Calculated properties

Compound & Space group & Case & Method & Remark & Result \\
\hline
beta-gallium oxide & C2/m & gallium–carbon defect pair (Ga$_{\mathrm{i}}$–C$_{\mathrm{O}}$), charge state +1, 3-fold coordinated O site and 4-fold coordinated Ga site, C1 symmetry but close to Cs & PBEsol at r2SCAN's lattice & - & average distance between the defect C atom and 2 neighboring Ga atoms 1.853 Å \\
brookite TiO2 with 1 Al for Ti and 1 Sb for Ti in 16 formula units & - & energetically preferred among sampled configurations, mechanically free, P1 structure & HSE06 on r2SCAN+rVV10 geometries & not checked against measurements; the brookite cell's phonons weren't tested & computed bandgap energy 4.00 eV \\
hexagonal ZrRuAs & - & r2SCAN-relaxed structure & HSE06 + Boltzmann transport with a constant mean free path & the same calculation in r2SCAN missed its lab check; so anisotropic that a polycrystal's value can lie far from the mean & ordinary R$_H$ at 295 K (H ∥ a, low-field limit, negative if electron-like) 1.40 ×10⁻¹⁰ m³/C; R$_H$ (ordinary, B → 0, B ∥ c, T = 295 K, negative if electron-like) 15.3 ×10⁻¹⁰ m³/C; direction-averaged ordinary low-field Hall coefficient R$_H$ at 295 K (negative for electrons) 6.03 ×10⁻¹⁰ m³/C \\
gaseous CoCl2(py) & - & py: pyridine & PBE0-D3(BJ) & - & electric dipole moment 8.07 D; orbital energy of the HOMO -7.46 eV; computed HOMO-LUMO energy gap 5.02 eV; ZPE correction to the electronic energy 246.0 kJ mol⁻¹; standard molar entropy at 298 K 425 J/(mol K); harmonic wavenumber of the strongest infrared band 438 1/cm \\
isolated TiO$_2$(112) slab of 6 cation layers cleaved from bulk anatase (I41/amd) & - & biaxially strained by +2%, no adsorbates & r2SCAN+rVV10 & the same calculation in HSE06 missed its lab check; the k-mesh can miss a band edge & ionization energy (IE) from the bulk VBM to the mean vacuum level of the two faces 8.15 eV \\
amorphous InGaZnO4 & - & O atom (neighbours Zn at 1.92 Å (which has 4 O), Ga at 1.94 Å (4 O), Zn at 1.96 Å (4 O); 2.64 Å from the defect) at an O vacancy holding one H (charge -1; as H on metal; the missing O was bonded to 2 Ga and 1 Zn; nearest metals Ga at 1.9 Å, Zn at 2.1 Å, Ga at 2.7 Å, Ga at 3.1 Å and Zn at 3.4 Å) & HSE06 ΔSCF on r2SCAN geometries & not checked against measurements; a learned potential made the glass; it may ionize in a larger cell; metals trap two of the electrons, and in HSE06 such forms are almost never as stable as charge +1; without the cell's charged background, about 0.2 eV higher per unit of positive charge & O 1s binding energy relative to the average for oxygen in the defect-free film -1.20 eV \\
gas-phase dissociative electron attachment e⁻ + ZnCl(OMe) → Zn(OMe)⁻ + Cl & - & - & r2SCAN-D4//ωB97X-D3(BJ) & not checked against measurements & thermochemical reaction threshold ΔE(0 K) 2.82 eV \\
otherwise saturated Cl/Si(001)-(2×1) surface & - & reaction SiHCl3(g) → SiCl3* + H* (dissociative adsorption) at the two atoms of one dimer (bare Si and bare Si), simulation cell of area 2.36 nm² & transition-state theory on HSE06-D3(BJ)//r2SCAN+rVV10 & r2SCAN+rVV10 missed its lab check on barriers & log10 of the pseudo-first-order rate constant (s⁻¹) for reaction of a free site with the gas at 1 Torr and 400 °C 1.2; log10 of the pseudo-first-order rate constant (s⁻¹) for reaction of a free site with the gas at 1 Torr and 600 °C 1.2; log10 of the pseudo-first-order rate constant (s⁻¹) for reaction of a free site with the gas at 1 Torr and 800 °C 1.3; log10 of the pseudo-first-order rate constant (s⁻¹) for reaction of a free site with the gas at 1 Torr and 1000 °C 1.4; log10 of the rate constant (s⁻¹) for reaction from the adsorbed state at 400 °C 7.1; log10 of the rate constant (s⁻¹) for reaction from the adsorbed state at 600 °C 8.3 \\